DFT results

Q: What does DFT-LDA give for Cs3Rb5O4 [Cm]?
A: The m_e* is 0.31 m0.